Computed values

amorphous Si28.3Al6.7B4.3O35.8N24.9
functional: r2SCAN meta-GGA
remark: a learned potential made the glass
total dielectric constant (electronic + ionic): 6.19

amorphous Al17.2Hf7.8Lu6.7Zr5.6O62.7
functional: r2SCAN meta-GGA
remark: a learned potential made the glass
total dielectric constant (electronic + ionic): 13.5

amorphous Al25.4Mg14.4Zr2.5O57.6
functional: r2SCAN meta-GGA
remark: a learned potential made the glass
total dielectric constant (electronic + ionic): 9.95

amorphous Zn12.4Sn12In11.6Ga4O59.9
functional: r2SCAN meta-GGA
remark: a learned potential made the glass
total dielectric constant (electronic + ionic): 15.2

amorphous Si23.8Zr8.5B3.2O54.1N10.3
functional: r2SCAN meta-GGA
remark: a learned potential made the glass
total dielectric constant (electronic + ionic): 7.64

amorphous Al29.6P7.4O63
functional: r2SCAN meta-GGA
remark: a learned potential made the glass
total dielectric constant (electronic + ionic): 6.37

amorphous Al21.3Hf8.4Zr8.4O55.2N6.8
functional: r2SCAN meta-GGA
remark: a learned potential made the glass
total dielectric constant (electronic + ionic): 14.3

amorphous Sn20.8Al8.2In6.8O64.2
functional: r2SCAN meta-GGA
remark: a learned potential made the glass
total dielectric constant (electronic + ionic): 14.6

amorphous SiB:H (15 at.% Si, 52 at.% B and 33 at.% H, 1.622 g/cm3)
functional: r2SCAN meta-GGA
remark: a learned potential made the glass
total dielectric constant (electronic + ionic): 8.62

amorphous Hf51Mg34Al15 oxide
functional: r2SCAN meta-GGA
remark: a learned potential made the glass
total dielectric constant (electronic + ionic): 15.9

amorphous Si87Al13 oxynitride with 6% N
functional: r2SCAN meta-GGA
remark: a learned potential made the glass
total dielectric constant (electronic + ionic): 4.58

amorphous In80Sn20 oxide
functional: r2SCAN meta-GGA
remark: a learned potential made the glass
total dielectric constant (electronic + ionic): 16.9

amorphous germanium-silicon-phosphorus-tellurium (25 at.% Ge, 27 at.% Si, 11 at.% P and 37 at.% Te)
functional: r2SCAN meta-GGA
remark: a learned potential made the glass
total dielectric constant (electronic + ionic): 22.3

amorphous Ta16.5Ti11Si3.1O69.4
functional: r2SCAN meta-GGA
remark: a learned potential made the glass
total dielectric constant (electronic + ionic): 20.2

amorphous Si27.1Al10O50.3N12.6
functional: r2SCAN meta-GGA
remark: a learned potential made the glass
total dielectric constant (electronic + ionic): 5.61

amorphous In63Ga20Sn17 oxide
functional: r2SCAN meta-GGA
remark: a learned potential made the glass
total dielectric constant (electronic + ionic): 15.4